Compound & System & Functional & Remark & Core-level Hf 4f7/2 binding energy (from the vacuum level of the adsorbate-free surface, calibrated to one measured line) [eV] \\
\hline
fluorinated monoclinic HfO$_2$($\bar{1}$11) with a surface F density of 18.3 × 10¹⁴ cm⁻² & surface Hf atom (bonded to 5 F and 2 O, and to Cl of the adsorbate; 1.1 Å below the adsorbate-free surface's top heavy atom) beside intact adsorbed AlCl3, coverage 0.76 per nm² & PBEsol ΔSCF on r2SCAN+rVV10 geometries & its lab check passed, but had no case like this; the surface is metastable, as it has a lower form; its calibration, in a metal, may not carry over; a bond of the surface opens; less sure, as electrons probably drifted into a level that the hole pulls down; less sure for a transition metal in a compound & 25.27 \\